{"compound": "(101) surface of α-cristobalite SiO2 with a single-silanol density of 4.9 nm⁻²", "system": "surface O atom (bonded to Si, and to Sb of the adsorbate; 0.4 Å below the adsorbate-free surface's top heavy atom) beside the adsorbed product of the step O-H* + SbCl3 → O-SbCl2* + HCl, at a coverage of 0.61/nm²", "method": "r²SCAN ΔSCF on r²SCAN+rVV10 geometries", "remark": "its lab check passed, but had no case like this; the product may have lower forms; less sure, as electrons probably drifted into a level that the hole pulls down", "core-level O 1s binding energy (from the vacuum level of the adsorbate-free surface, calibrated to one measured line) [eV]": 537.07, "core-level O 1s binding-energy shift (relative to the substrate's own line) [eV]": -0.91, "final-state (screening) part of the O 1s shift (relative to the substrate's own line) [eV]": -0.65}
{"compound": "non-crystalline InGaZnO4 carrying 6.9 OH per nm² of surface", "system": "surface O atom (bonded to Ga and In, and to In of the adsorbate; 2.0 Å below the adsorbate-free surface's top heavy atom; one of 2 alike) beside the adsorbed product of the step O-InCl2* + H2O → O-InCl(OH)* + HCl (earlier: InCl3 monomer binds at O-H and loses Cl as HCl), at a coverage of 0.86/nm²", "method": "HSE06 ΔSCF on r²SCAN+rVV10 geometries", "remark": "its lab check passed, but had no case like this; one small patch, and a learned potential made the glass; the surface is metastable, as it has a lower form; the product may have lower forms", "core-level O 1s binding energy (from the vacuum level of the adsorbate-free surface, calibrated to one measured line) [eV]": 535.02, "core-level O 1s binding-energy shift (relative to the substrate's own line) [eV]": 0.48}
{"compound": "bare amorphous Al2O3", "system": "surface O atom (bonded to 2 Al, and to In of the adsorbate; 0.2 Å below the adsorbate-free surface's top heavy atom) beside reacted InMe3 (split into C2H6In (on O) and CH3 (on Al)), coverage 0.90 per nm²", "method": "HSE06 ΔSCF on r²SCAN+rVV10 geometries", "remark": "its lab check passed, but had no case like this; one small patch, and a learned potential made the glass; other products may be lower", "core-level O 1s binding energy (from the vacuum level of the adsorbate-free surface, calibrated to one measured line) [eV]": 536.43, "core-level O 1s binding-energy shift (relative to the substrate's own line) [eV]": -0.40}
{"compound": "hydroxylated monoclinic ZrO2 (-111) facet with 4.5 μ-OH groups per nm²", "system": "surface O atom (bonded to Zr, and to Ta of the adsorbate; accepting an H bond from O; 0.3 Å above the adsorbate-free surface's top heavy atom) beside the adsorbed product of the step O-H* + Ta(NtBu)(NEt2)3 → O-Ta(NtBu)(NEt2)2* + HNEt2, at a coverage of 0.75/nm²", "method": "r²SCAN ΔSCF on r²SCAN+rVV10 geometries", "remark": "its lab check passed, but had no case like this; the product may have lower forms", "core-level O 1s binding energy (from the vacuum level of the adsorbate-free surface, calibrated to one measured line) [eV]": 534.45, "core-level O 1s binding-energy shift (relative to the substrate's own line) [eV]": -0.21, "initial-state part of the O 1s shift (relative to the substrate's own line) [eV]": -0.13, "final-state (screening) part of the O 1s shift (relative to the substrate's own line) [eV]": -0.08}
{"compound": "pristine platinum (111) substrate", "system": "O atom (in C5MoO5; bonded to C and Mo) of reacted Mo(CO)6 (split into C5MoO5 (on Pt) and CO (on Pt)), at a coverage of 0.94/nm²", "method": "r²SCAN ΔSCF on r²SCAN+rVV10 geometries", "remark": "its lab check passed, but had no case like this; other products may be lower", "core-level O 1s binding energy (from the Fermi level, calibrated to one measured line) [eV]": 530.82}
{"compound": "β-Si3N4(10-10) with 4.5 NH2 and 4.5 NH per nm²", "system": "O atom (in C5H7O2, which has no bond to the surface; bonded to C; accepting 3 H bonds from N; one of 2 alike) of reacted acetylacetone (enol) (split into C5H7O2 (with no bond to the surface) and H (on N)), coverage 0.76 per nm²", "method": "r²SCAN ΔSCF on r²SCAN+rVV10 geometries", "remark": "its lab check passed, but had no case like this; other products may be lower", "core-level O 1s binding energy (from the vacuum level of the adsorbate-free surface, calibrated to one measured line) [eV]": 534.88}
{"compound": "HfO2(-111) (monoclinic, hydroxylated, 2.3 terminal OH + 2.3 bridging OH + 2.3 H2O per nm²)", "system": "surface O atom (bonded to H and Hf, and to Sn of the adsorbate; 0.1 Å below the adsorbate-free surface's top heavy atom; one of 2 alike) beside the adsorbed product of the step O-H* + Sn(NMe2)4 → O-Sn(NMe2)3* + HNMe2, at a coverage of 0.76/nm²", "method": "PBEsol ΔSCF on r²SCAN+rVV10 geometries", "remark": "its lab check passed, but had no case like this; the product may have lower forms", "core-level O 1s binding energy (from the vacuum level of the adsorbate-free surface, calibrated to one measured line) [eV]": 536.35, "core-level O 1s binding-energy shift (relative to the substrate's own line) [eV]": 1.46}
{"compound": "pristine (001) facet of C54-type TiSi2", "system": "O atom (in CH3O; bonded to C, and to Ti of the surface) of reacted SiMe3(OMe) (split into C3H9Si (on Si and Ti) and CH3O (on Ti)), at a coverage of 0.64/nm²", "method": "RPBE ΔSCF on r²SCAN+rVV10 geometries", "remark": "its lab check passed, but had no case like this; the thin slab distorts; the surface is metastable, as it has a lower form; other products may be lower", "core-level O 1s binding energy (from the Fermi level, calibrated to one measured line) [eV]": 531.05}
{"compound": "(0001) face of wurtzite-structure ZnO after hydroxylation, carrying 5.6 OH bridges per nm²", "system": "surface O atom (bonded to H and 2 Zn; accepting an H bond from O; 0.3 Å above the adsorbate-free surface's top heavy atom) beside intact adsorbed SiH2Cl2, at a coverage of 0.92/nm²", "method": "PBEsol ΔSCF on r²SCAN+rVV10 geometries", "remark": "its lab check passed, but had no case like this; the slab has an unscreened polarization field; the slab's own field lowers the top's lines by roughly 0.2 eV against the substrate's; at best metastable, as a reacted form is lower; a bond of the surface opens", "core-level O 1s binding energy (from the vacuum level of the adsorbate-free surface, calibrated to one measured line) [eV]": 534.58, "core-level O 1s binding-energy shift (relative to the substrate's own line) [eV]": 1.06}
{"compound": "OH/H-terminated Si0.5Ge0.5(100) (OH on Si and H on Ge of each dimer, alternating sides along the row)", "system": "surface O atom (bonded to H and Si, and to B of the adsorbate; level with the adsorbate-free surface's top heavy atom) beside intact adsorbed BF3, at a coverage of 0.82/nm²", "method": "HSE06 ΔSCF on r²SCAN+rVV10 geometries", "remark": "its lab check passed, but had no case like this; one random arrangement of the alloy", "core-level O 1s binding energy (from the vacuum level of the adsorbate-free surface, calibrated to one measured line) [eV]": 538.53}
{"compound": "(001)-oriented anatase TiO2 after surface hydroxylation (4.7 × 10¹⁴ terminal OH groups/cm²)", "system": "O atom (in CH3O; bonded to C, and to Ti of the surface; accepting an H bond from O) of the adsorbed product of the step OH* + MeOH → OMe* + H2O, at a coverage of 0.78/nm²", "method": "HSE06 ΔSCF on r²SCAN+rVV10 geometries", "remark": "the real surface's full reconstruction is left out; the product may have lower forms", "core-level O 1s binding energy (from the vacuum level of the adsorbate-free surface, calibrated to one measured line) [eV]": 537.00, "core-level O 1s binding-energy shift (relative to the substrate's own line) [eV]": 1.24}
{"compound": "pristine palladium (111) substrate", "system": "O atom (in OH; bonded to H, and to 2 Pd of the surface; donating an H bond to O) of reacted H2O2 (split into 2 × OH (on Pd)), at a coverage of 0.95/nm²", "method": "PBEsol ΔSCF on r²SCAN+rVV10 geometries", "remark": "other products may be lower", "core-level O 1s binding energy (from the Fermi level, calibrated to one measured line) [eV]": 529.77}
{"compound": "pristine titanium (0001) substrate", "system": "O atom (bonded to 3 Ti of the surface; one of 2 alike) of reacted RuO4 (split into ORu (on Ti) and 3 × O (on Ti)), at a coverage of 0.84/nm²", "method": "r²SCAN ΔSCF on r²SCAN+rVV10 geometries", "remark": "its lab check passed, but had no case like this; other products may be lower", "core-level O 1s binding energy (from the Fermi level, calibrated to one measured line) [eV]": 530.42}
{"compound": "Ir(111), with a quarter layer of O in fcc hollows (2×2)", "system": "surface O atom (bonded to Ir, and to Si of the adsorbate; 0.8 Å above the adsorbate-free surface's top heavy atom) beside intact adsorbed SiCl2, coverage 0.98 per nm²", "method": "PBEsol ΔSCF on r²SCAN+rVV10 geometries", "remark": "its lab check passed, but had no case like this; a bond of the surface opens", "core-level O 1s binding energy (from the Fermi level, calibrated to one measured line) [eV]": 529.39}
{"compound": "clean β-Ga2O3(010) surface", "system": "surface O atom (bonded to 2 Ga, and to Zn of the adsorbate; 0.4 Å above the adsorbate-free surface's top heavy atom) beside reacted ZnEt2 (split into C2H5Zn (on Ga and O) and C2H5 (on Ga)), at a coverage of 0.73/nm²", "method": "r²SCAN ΔSCF on r²SCAN+rVV10 geometries", "remark": "its lab check passed, but had no case like this; the surface is metastable, as it has a lower form; other products may be lower", "core-level O 1s binding energy (from the vacuum level of the adsorbate-free surface, calibrated to one measured line) [eV]": 537.29, "core-level O 1s binding-energy shift (relative to the substrate's own line) [eV]": 0.95, "initial-state part of the O 1s shift (relative to the substrate's own line) [eV]": 1.06, "final-state (screening) part of the O 1s shift (relative to the substrate's own line) [eV]": -0.11}
{"compound": "bare TiN(111), ending in Ti", "system": "O atom (bonded to 3 Ti of the surface; one of 4 alike) of reacted RuO4 (split into Ru (on Ti) and 4 × O (on Ti)), at a coverage of 1.08/nm²", "method": "r²SCAN ΔSCF on r²SCAN+rVV10 geometries", "remark": "its lab check passed, but had no case like this; other products may be lower", "core-level O 1s binding energy (from the Fermi level, calibrated to one measured line) [eV]": 530.18}
{"compound": "pristine aluminum (111) substrate", "system": "O atom (in O3Ru; bonded to Ru, and to 2 Al of the surface; one of 2 alike) of reacted RuO4 (split into O3Ru (on Al) and O (on Al)), at a coverage of 0.91/nm²", "method": "PBEsol ΔSCF on r²SCAN+rVV10 geometries", "remark": "its lab check passed, but had no case like this; other products may be lower", "core-level O 1s binding energy (from the Fermi level, calibrated to one measured line) [eV]": 530.93}
{"compound": "clean (10-10)-oriented GaN surface", "system": "O atom (bonded to C; O-C 1.17 Å; one of 3 alike) of intact adsorbed W(CO)6, at a coverage of 1.01/nm²", "method": "PBEsol ΔSCF on r²SCAN+rVV10 geometries", "remark": "its lab check passed, but had no case like this; at best metastable, as a reacted form is lower", "core-level O 1s binding energy (from the vacuum level of the adsorbate-free surface, calibrated to one measured line) [eV]": 538.48}
{"compound": "hydroxylated hexagonal La2O3(0001), with 10.0 OH per nm²", "system": "surface O atom (bonded to 2 La, and to C of the adsorbate; accepting an H bond from O; level with the adsorbate-free surface's top heavy atom) beside intact adsorbed hexafluoroacetylacetone (enol), coverage 0.83 per nm²", "method": "HSE06 ΔSCF on r²SCAN+rVV10 geometries", "remark": "its lab check passed, but had no case like this; one of several forms of this termination; the surface is metastable, as it has a lower form; a bond of the surface opens; a little less sure, as it converged slowly", "core-level O 1s binding energy (from the vacuum level of the adsorbate-free surface, calibrated to one measured line) [eV]": 534.51}
{"compound": "CoSi2(111) without adsorbates, its outer trilayer consisting of one Co plane between two Si planes", "system": "O atom (bonded to Ru, and to Si of the surface; one of 4 alike) of intact adsorbed RuO4, at a coverage of 0.91/nm²", "method": "RPBE ΔSCF on r²SCAN+rVV10 geometries", "remark": "its lab check passed, but had no case like this; partly dissociated, with a bond stretched by over 18%; may be in another magnetic state; at best metastable, as a reacted form is lower; a bond of the surface opens", "core-level O 1s binding energy (from the Fermi level, calibrated to one measured line) [eV]": 529.10}
{"compound": "bare θ-TaN(0001), ending in Ta", "system": "O atom (bonded to 3 Ta of the surface) of reacted HCOOH (split into CH2O (on Ta) and O (on Ta)), at a coverage of 1.12/nm²", "method": "PBEsol ΔSCF on r²SCAN+rVV10 geometries", "remark": "its lab check passed, but had no case like this; the surface is metastable, as it has a lower form; other products may be lower", "core-level O 1s binding energy (from the Fermi level, calibrated to one measured line) [eV]": 530.71}
{"compound": "amorphous ZrO2 film between (111)-oriented platinum electrodes", "system": "O atom (bonded to 3 Zr at 2.04 to 2.16 Å; 4.5 Å into the amorphous ZrO2 from the electrode's outer plane) in a stack", "method": "r²SCAN ΔSCF", "remark": "atoms' shifts narrowly missed their lab check; one small model of the interface; the oxide's binding energies are probably too high", "core-level O 1s binding energy (from the Fermi level, calibrated to one measured line) [eV]": 529.23}